{"formula": "trigonal InSbCl6", "sg": "P312, trigonal", "xc": "mBJ", "remark": "doubtful", "mean electron effective mass [electron masses]": 1.81}
{"formula": "InAlB2N4", "sg": "Pmm2", "xc": "HLE17", "mean electron effective mass [electron masses]": 0.37}
{"formula": "monoclinic TaSnSbO6", "sg": "C2, monoclinic", "xc": "PBEsol", "mean electron effective mass [electron masses]": 0.43}
{"formula": "La2Ge2S3OCl2", "sg": "Pm", "xc": "HSE06", "mean electron effective mass [electron masses]": 0.54}
{"formula": "rhombohedral TiHf2S3Se3", "sg": "R3, rhombohedral", "xc": "r2SCAN+rVV10", "mean electron effective mass [electron masses]": 0.65}
{"formula": "trigonal strontium zinc cadmium fluoride (SrZnCdF6)", "sg": "P312, trigonal", "xc": "WC", "mean electron effective mass [electron masses]": 0.55}
{"formula": "tetragonal cesium trichlorostannate (CsSnCl3)", "sg": "I4/mcm, tetragonal", "xc": "PBEsol", "mean electron effective mass [electron masses]": 0.17}
{"formula": "rhombohedral SbCrF6", "sg": "R-3, rhombohedral", "xc": "r2SCAN+rVV10", "mean electron effective mass [electron masses]": 1.07}
{"formula": "triclinic SnInAgTe3Se", "sg": "P1, triclinic", "xc": "PBEsol", "mean electron effective mass [electron masses]": 0.06}
{"formula": "BeCu2SnTe4", "sg": "I-4", "xc": "HSE06", "mean electron effective mass [electron masses]": 0.21}
{"formula": "tetragonal AuCs5S2Se", "sg": "P4/mmm, tetragonal", "xc": "r2SCAN+D4", "mean electron effective mass [electron masses]": 0.46}
{"formula": "Li3YAs2", "sg": "P-3m1", "xc": "r2SCAN", "mean electron effective mass [electron masses]": 0.33}
{"formula": "hexagonal lithium calcium phosphide (LiCaP)", "sg": "P-6m2, hexagonal", "xc": "PBEsol", "mean electron effective mass [electron masses]": 0.64}
{"formula": "cubic gold vanadium telluride (Au3VTe4)", "sg": "P-43m, cubic", "xc": "r2SCAN", "remark": "doubtful", "mean electron effective mass [electron masses]": 1.43}
{"formula": "monoclinic scandium orthoniobate (ScNbO4)", "sg": "C2/m, monoclinic", "xc": "LDA", "mean electron effective mass [electron masses]": 0.96}
{"formula": "Al2SSe2", "sg": "Cm", "xc": "PBEsol", "mean electron effective mass [electron masses]": 0.38}